DFT results

Formula  Space group  Case  Method  Result
rhombohedral cesium indium oxide (CsInO$_2$)  R$\bar{3}$m  at the lattice parameters of RbInO$_2$  mTASK  computed minimum vertical band gap 4.094 eV
monoclinic Al$_3$GaN$_2$P$_2$  Pm  uniaxially strained by +4.5% along [001]  GW (G0W0@HSE06)  computed minimum vertical band gap 1.942 eV
Cd2MgTe3  Imm2  -  HSE06 hybrid DFT  computed minimum vertical band gap 2.058 eV
tetragonal hafnium zirconium titanium oxide (HfZr$_2$TiO$_8$)  I$\bar{4}$2m  +1% equibiaxial strain in (001)  HSE06 hybrid DFT  computed minimum vertical band gap 5.304 eV; energy relative to the unstrained structure 3.600 meV per atom; direction-averaged in-plane stress σ$_{ip}$ (positive for tension) 5.202 GPa
tetragonal In$_2$LiSbTe$_2$  I$\bar{4}$m2  +1.5% equibiaxial strain in (110)  RS-DDH  computed minimum vertical band gap 1.017 eV
fergusonite NbLuO$_4$  -  uniaxially strained by +2.4% along [100]  SCAN+rVV10  computed minimum vertical band gap 4.168 eV
orthorhombic indium gallium aluminum antimonide (InGa$_2$Al$_2$Sb$_5$)  Imm2  -  PBE0  computed minimum vertical band gap 1.623 eV
cubic radium lutetium bismuth oxide (Ra$_2$LuBiO$_6$)  Fm$\bar{3}$m  -  HSE06 hybrid DFT  computed minimum vertical band gap 3.203 eV